compound  symmetry  method  mass density [g/cm3]  mean NN distance [Å]  cell parameter a [Å]  unit-cell edge length c [Å]  mean Sb-site bond distance (CN = 3) [Å]
WSbI  No. 187  rev-vdW-DF2  9.898  2.808  3.374  14.72  2.794